Computed values

InGa₇Te₃Se₅ (#156), +2.25% shear deformation between [112̄0] and [0001] by PBE+D3(BJ) (remark: doubtful: the gap is so narrow that the bands may be inverted) -> directional harmonic mean hole mass ⟨1/mh*⟩⁻¹ 0.107 m₀
AuCrO2 (C2/m) by rSCAN (remark: doubtful) -> directional harmonic mean hole mass ⟨1/mh*⟩⁻¹ 0.704 m₀
Sn₂OH₂ (#12) by rev-vdW-DF2 -> directional harmonic mean hole mass ⟨1/mh*⟩⁻¹ 0.304 m₀
Sr₃SnTi₂O₉ (#123) by DFT (LDA) (remark: doubtful) -> directional harmonic mean hole mass ⟨1/mh*⟩⁻¹ 1.151 m₀